Formula & Space group & System & Method & Remark & Result \\
\hline
AlClS & P3m1 & - & r²SCAN+D3(BJ) & - & volume 23 Å³ per atom \\
CrNY$_{2}$ & C2/m & - & PBEsol & - & net magnetic moment 0.8 μB per atom \\
NbPt4 & I4/m & - & r2SCAN & - & density 18.58 g/cm³; mean distance to the nearest neighbour 2.776 Å; lattice constant a 6.304 Å; lattice constant c 3.929 Å; mean distance from the Nb site to its 12 nearest neighbours 2.798 Å \\
FH$_{2}$K$_{2}$Rb & I4/mmm & +1.5% equibiaxial strain in (001), other strain components zero & r2SCAN & - & lowest optical phonon at the zone centre (negative if imaginary) 59.62 cm⁻¹; mean electronic relative permittivity 2.373; long-wavelength refractive index (mean over directions) 1.540; birefringence (extraordinary less ordinary index) 0.002 \\
CHfN$_{3}$Nb$_{3}$ & Amm2 & - & PBEsol & without LO-TO splitting & highest zone-center phonon frequency 695 cm⁻¹ \\
Pb3Sn2Se4Te & R3m & +6.75% shear strain between [0001] and [1-100] & PET-MAD-S 1.6 (machine-learned potential) & - & energy relative to the unstrained cell 14.79 meV/atom; shear stress 2.343 GPa \\
ordered ZrS$_{1.5}$Se$_{0.5}$ & P3m1 & - & r²SCAN+D3(BJ) & - & calculated band gap 0.2 eV \\
Mg2ScNi3 & P4/mmm & - & SG4 & - & density of states within about 0.2 eV of the Fermi level 0.606 states/eV per atom \\
ordered Zn$_{0.25}$Cd$_{0.75}$S & P$\bar{4}$3m & - & PET-OMAD-S (machine-learned potential) & - & energy of mixing from ZnS and CdS in the F-43m structure 9.179 meV/atom \\
MnCoIrSn & Pmmm & - & WC & - & density of states within about 0.2 eV of the Fermi level 0.719 states/eV per atom; mean Fermi velocity 2.285 10⁵ m/s; spin polarisation near the Fermi level 11.14 %; largest spin moment on one atom 3.356 μB \\
P$_{4}$Sr & P2$_{1}$/c & - & HLE16 & - & hole mass (harmonic mean over directions) 0.582 m_e \\
IrNiPtSi$_{3}$ & R3m & - & r2SCAN & - & lowest optical phonon at the zone centre (negative if imaginary) 72.24 cm⁻¹ \\